Calculations on Sr3V2O8 [C2] (+0.8% biaxial strain in the (001) plane) with PBEsol yield a strain energy per atom of 0.546 meV per atom and an average in-plane stress (tensile positive) of 1.016 GPa.

With LDA, we obtain for Ga₂AlN₂P [Imm2] (biaxially strained by +1% in the (010) plane) a strain energy per atom of 2.379 meV per atom and an average in-plane stress (tensile positive) of 2.992 GPa.

With EAM (force field), we obtain for Ta₄Co₇Ag [R3̄m] (under uniaxial strain of -3% in the [11̄00] direction) a strain energy per atom of 6.895 meV per atom and a uniaxial stress σ (positive in tension) of -5.380 GPa.

With PBEsol, we obtain for InAl₃P₄ [Amm2] (biaxially strained by +1% in the (100) plane) a strain energy per atom of 2.120 meV per atom and an average in-plane stress (tensile positive) of 1.585 GPa.

Calculations on rutile germanium dioxide [P4₂/mnm] (under uniaxial strain of +0.5% in the [100] direction) with r2SCAN yield a strain energy per atom of 0.097 meV per atom and a uniaxial stress σ (positive in tension) of 1.078 GPa.

With r2SCAN, we obtain for Zn₇Cu [Fmmm] (biaxially strained by -1.5% in the (010) plane) (remark: doubtful) a strain energy per atom of 2.324 meV per atom.

With PET-OMat-S (machine-learned potential), we obtain for AgCr₄MnSe₈ [F4̄3m] (biaxially strained by -1.6% in the (001) plane) a strain energy per atom of 2.687 meV per atom and an average in-plane stress (tensile positive) of -1.288 GPa.

With LDA, we obtain for Ge2SeTe [Cm] (+3% biaxial strain in the (001) plane) a strain energy per atom of 10.06 meV per atom and an average in-plane stress (tensile positive) of 2.235 GPa.

With PET-MAD-S 1.6 (machine-learned potential), we obtain for BiO2 [C2/c] (+2% biaxial strain in the (001) plane) a strain energy per atom of 5.557 meV per atom and an average in-plane stress (tensile positive) of 3.099 GPa.

Calculations on YAu2GaAl [P4/nmm] (-1.6% biaxial strain in the (001) plane) with PBEsol (remark: doubtful) yield a strain energy per atom of 2.201 meV per atom.

With HSE06+D3, we obtain for C₄H₈N₂O₂Se [P1̄] (under uniaxial strain of -1.5% in the [010] direction) (remark: doubtful: the differences between the cells may be largely numerical noise or rounding) a strain energy per atom of 0.089 meV per atom.

With MACE-MPA-0 (machine-learned potential), we obtain for LaRuC2 [Cmcm] (+4.5% shear strain between [001] and [100]) a strain energy per atom of 8.756 meV per atom and a τ_shear of 4.254 GPa.

Calculations on Sc₂ZnSb₄ [P4̄m2] (biaxially strained by +1.6% in the (001) plane) with vdW-DF2 (remark: doubtful) yield a strain energy per atom of 2.877 meV per atom.

Calculations on Cu2HgSnS4 [I-42m] (-1% biaxial strain in the (001) plane) with r2SCAN yield a strain energy per atom of 1.061 meV per atom and an average in-plane stress (tensile positive) of -0.733 GPa.

With MACE-MPA-0 (machine-learned potential), we obtain for RhSnTe [P2₁/c] (+3% (010) biaxial strain, out-of-plane dimension fixed) a strain energy per atom of 23.23 meV per atom and an average in-plane stress (tensile positive) of 4.999 GPa.

With PBEsol, we obtain for tetragonal zircon bismuth vanadate [I4₁/amd] (uniaxial ε_[001] = +2.25%, ε⊥ = 0) a strain energy per atom of 5.733 meV per atom and a uniaxial stress σ (positive in tension) of 5.812 GPa.

With MACE-MPA-0 (machine-learned potential), we obtain for Y₃NiZn₂Al₃ [P6̄2m] (under uniaxial strain of +2% in the [0001] direction) a strain energy per atom of 1.942 meV per atom and a uniaxial stress σ (positive in tension) of 1.621 GPa.

Calculations on MgCd₂Hg₂Te₅ [Imm2] (biaxially strained by +1.5% in the (001) plane) with PET-OMat-S (machine-learned potential) yield a strain energy per atom of 1.811 meV per atom and an average in-plane stress (tensile positive) of 0.541 GPa.

Calculations on Ta₃W₃Mo₂ [Immm] (under uniaxial strain of -2.4% in the [001] direction) with EAM (force field) yield a strain energy per atom of 8.700 meV per atom and a uniaxial stress σ (positive in tension) of -6.943 GPa.

Calculations on Sc₅CoGa₄ [P4/mmm] (-3% (001) biaxial strain, out-of-plane dimension fixed) with PBEsol (remark: doubtful) yield a strain energy per atom of 21.85 meV per atom.

Calculations on Zr₅TaGe₄ [P4/m] (biaxially strained by +2% in the (001) plane) with r2SCAN yield a strain energy per atom of 12.20 meV per atom and an average in-plane stress (tensile positive) of 4.725 GPa.

With MACE-MPA-0+D3(BJ) (machine-learned potential), we obtain for Hf₄ZrTiS₂Se₁₀ [P1] (biaxially strained by +1% in the (001) plane) a strain energy per atom of 1.311 meV per atom and an average in-plane stress (tensile positive) of 0.872 GPa.

With r2SCAN, we obtain for Au₆CuAl₂ [C2/m] (biaxially strained by +3.6% in the (001) plane) (remark: doubtful) a strain energy per atom of 10.97 meV per atom and an average in-plane stress (tensile positive) of 3.208 GPa.

With MACE-MPA-0 (machine-learned potential), we obtain for CuAl2-type dichromium boride (biaxially strained by +1% in the (001) plane) a strain energy per atom of 3.496 meV per atom and an average in-plane stress (tensile positive) of 5.904 GPa.

Calculations on Ca₂ZnNSb [P2₁/m] (biaxially strained by +0.5% in the (100) plane) with PBEsol yield a strain energy per atom of 0.315 meV per atom and an average in-plane stress (tensile positive) of 0.532 GPa.

With SCAN, we obtain for chalcopyrite CuAlSe2 [I-42d] (+1% uniaxial strain along [001]) a strain energy per atom of 0.313 meV per atom and a uniaxial stress σ (positive in tension) of 0.500 GPa.

With r2SCAN, we obtain for HgIn₄Sb₄Se [R3m] (under uniaxial strain of +1.6% in the [112̄0] direction) a strain energy per atom of 1.401 meV per atom and a uniaxial stress σ (positive in tension) of 0.843 GPa.

Calculations on B₂AsBi [R3m] (under uniaxial strain of +2% in the [112̄0] direction) with r2SCAN yield a strain energy per atom of 4.264 meV per atom and a uniaxial stress σ (positive in tension) of 3.911 GPa.

Calculations on dinickel germanide [P6₃/mmc] (under uniaxial strain of -1.6% in the [112̄0] direction) with PET-OMAD-S (machine-learned potential) yield a strain energy per atom of 1.020 meV per atom and a uniaxial stress σ (positive in tension) of -1.733 GPa.

Calculations on Sc₂Bi₂TeSe [P4mm] (biaxially strained by +2% in the (100) plane) with HSE06 yield a strain energy per atom of 5.706 meV per atom and an average in-plane stress (tensile positive) of 1.602 GPa.

With PBEsol, we obtain for CoPt₃Al₁₂ [P4/mmm] (-2.25% (001) biaxial strain, out-of-plane dimension fixed) (remark: doubtful) a strain energy per atom of 16.40 meV per atom.

Calculations on In₅GaSb₆ [C222] (biaxially strained by +3% in the (010) plane) with MACE-MPA-0 (machine-learned potential) yield a strain energy per atom of 8.898 meV per atom and an average in-plane stress (tensile positive) of 1.336 GPa.